First-principles data

Calculations on TiGeO4 (I4_1md, tetragonal) with HSE06 yield a calculated maximum gap around the Fermi energy of 3.168 eV and a calculated occupied-unoccupied gap of 3.168 eV. With vdW-DF2, we obtain for the (001) surface of Al2Cu3Ag2 (C2/m, monoclinic) (slab thickness = 13.8 Å) a density of states within about 0.2 eV of the Fermi energy of 0.273 states/eV per atom. Calculations on Au2InSb (R-3m, rhombohedral) with PBEsol (remark: without LO-TO splitting) yield a highest optical phonon frequency at Γ of 125 cm^-1. Calculations on a (100) film of Sc2Pt5Zn (about 8 Å thick (on the ordered crystal's own axes), with Ir for the outermost Pt) with HSE06 yield a calculated band gap of 0.00 eV. Calculations on Zn at the In position (ZnIn) (6-fold site) in HfIn2Se3 (P2_1/m, monoclinic) (substitution level 1/8) with LDA yield a substitution energy of 1.01 eV. Calculations on the (110) surface of PdFr2H6 (Fm-3m, cubic) (slab thickness = 12.8 Å) with r2SCAN yield an electron affinity χ of 1.51 eV. Calculations on Ge at the Al position (GeAl) in Al2CdTe4 (P-42m, tetragonal) (substitution level 1/8) with rev-vdW-DF2 (remark: doubtful: it includes the strain energy of another functional's geometry) yield a substitution energy of 1.50 eV. Calculations on the (110) surface of FeCo (Pm-3m, cubic) (slab thickness = 5.9 Å) with HSE12s (remark: doubtful: it includes the strain energy of another functional's geometry) yield a γ_surf of 2.54 J/m².